First-principles data

Platinum on the copper site in L10 NiCu (1 out of 16) was studied in PBEsol, where its net spin magnetic moment per cell equals 3.689 Bohr magnetons and its maximum spin magnetic moment on a single atom equals 0.220 Bohr magnetons. P substituting for O (site 3 of 5) in coesite (SiO2) (C2/c) (1 in 16) was studied in PBE, where its net spin magnetic moment per cell equals 1 Bohr magnetons and its maximum spin magnetic moment on a single atom equals 0.390 Bohr magnetons. Within LDA, a neutral fluorine interstitial in monoclinic LuScSi$_2$O$_7$ (C2) (33 atoms per supercell) is found to have a net spin magnetic moment per cell of 0.982 Bohr magnetons and a maximum spin magnetic moment on a single atom of 0.080 Bohr magnetons. Within PBEsol, a neutral La vacancy in La2O3 (P6/mmm) (under +2% of biaxial strain in the (0001) plane, 30-atom cell) (remark: doubtful: the moment doesn't fit the electron count, so bands are partly filled on this k-mesh) is found to have a net spin magnetic moment per cell of 1.8 Bohr magnetons and a maximum spin magnetic moment on a single atom of 0.103 Bohr magnetons. Within PBE, Zr substituting for Y (8-fold site) in Y3TaO7 (Cmcm) (8.33% Zr) is found to have a net spin magnetic moment per cell of 0.999 Bohr magnetons and a maximum spin magnetic moment on a single atom of 0.436 Bohr magnetons. Neutral gallium on the arsenic site (site 3 of 6) in trigonal InGa$_2$As$_3$ (P3m1) (36 atoms per supercell) was studied in PBE (remark: doubtful: the moment doesn't fit the electron count, so bands are partly filled on this k-mesh), where its net spin magnetic moment per cell equals 1.656 Bohr magnetons and its maximum spin magnetic moment on a single atom equals 0.138 Bohr magnetons. Nitrogen on the oxygen site in orthorhombic LiNbO$_2$ (Cmcm) (25% N doping, -1% biaxial strain in the (11$\bar{2}$0) plane) was studied in PW91 (remark: doubtful), where its net spin magnetic moment per cell equals 0.162 Bohr magnetons and its maximum spin magnetic moment on a single atom equals 0.068 Bohr magnetons. A neutral vacancy on the hafnium sublattice in m-HfO$_2$ (24 atoms per supercell) was studied in LDA, where its net spin magnetic moment per cell equals 4 Bohr magnetons and its maximum spin magnetic moment on a single atom equals 0.503 Bohr magnetons.